Q: What does G₀W₀@r2SCAN give for triclinic Pb(SCN)Cl (P-1, triclinic) (start: r²SCAN)?
A: The smallest direct quasiparticle gap from G0W0 on top of r2SCAN is 4.52 eV and the energy of the minimum direct gap above E<sub>g</sub> in r²SCAN-based G₀W₀ is 0.11 eV.

Task: estimate the G₀W₀@r2SCAN result for tetragonal BePdS<sub>2</sub> (P-4m2, tetragonal) (start: r²SCAN).
Answer: smallest direct quasiparticle gap from G0W0 on top of r2SCAN 1.60 eV and energy of the minimum direct gap above E<sub>g</sub> in r²SCAN-based G₀W₀ 0.00 eV

Q: What does G₀W₀@r2SCAN give for hexagonal CaAl<sub>2</sub>P<sub>2</sub> (P6<sub>3</sub>/mmc, hexagonal) (start: r²SCAN)?
A: The smallest direct quasiparticle gap from G0W0 on top of r2SCAN is 2.74 eV and the energy of the minimum direct gap above E<sub>g</sub> in r²SCAN-based G₀W₀ is 1.50 eV.

Q: What does G₀W₀@r2SCAN give for Ta2H7SiAs3O18 (P1)?
A: The smallest direct quasiparticle gap from G0W0 on top of r2SCAN is 6.78 eV and the energy of the minimum direct gap above E<sub>g</sub> in r²SCAN-based G₀W₀ is 0.03 eV.